Ge4Te3Se (R3m) | PET-OMAD-S (machine-learned potential) | Debye temperature ΘD from the average sound velocity: 225.8 K
AsMgPSi (I2₁2₁2₁) | optB86b-vdW | mean atomic volume: 22.3 Å³/atom
B₃GaLuY₃ (Cm) | LAK | DOS near EF (about ±0.4 eV): 0.572 states/eV per atom
InMo (P2₁/m) | rMS-RPBEl | DOS near EF (about ±0.2 eV): 0.622 states/eV per atom | mean magnitude of the group velocity on the Fermi surface: 4.650 10⁵ m/s